{"formula": "amorphous 1:1:2 indium-gallium-zinc oxide", "case": "Ga atom (with a share of the trapped electrons; neighbours O at 1.84, 1.98 and 1.98 Å; nearest metal Ga at 2.48 Å; 1.42 Å from the defect) at an O vacancy with one H 2.1 Å away (charge -1; as H on metal; the missing O was bonded to 2 Ga and 1 Zn; the metals nearest to the vacant site are Ga at 1.4 Å, Ga at 1.4 Å, Zn at 2.1 Å, In at 3.1 Å and Zn at 3.1 Å)", "xc": "HSE06 ΔSCF on r2SCAN geometries", "remark": "not checked against measurements; a learned potential made the glass; metals trap two of the electrons, and in HSE06 such forms are almost never as stable as charge +1; without the cell's charged background, about 0.2 eV higher per unit of positive charge", "Ga 2p core-level shift (CLS) from the mean Ga binding energy in the pristine film [eV]": -0.25}
{"formula": "Al2O3 on GaN(0001)", "case": "Ga atom (bonded to 1 H at 1.77 Å, 3 N at 1.98 to 2.09 Å and 1 O at 2.04 Å; bonded to the added H; 0.7 Å into the GaN from the interface at the Ga face (0001) of GaN) at interstitial H (charge -1; 0.1 Å into the amorphous Al2O3 from the interface at the Ga face (0001) of GaN) in a stack", "xc": "r2SCAN ΔSCF on HSE06 geometries", "remark": "atoms' shifts narrowly missed their lab check; one small model of the interface; the glass has partly ordered", "Ga 2p CLS vs. the mean BE in the defect-free GaN interior [eV]": -0.40}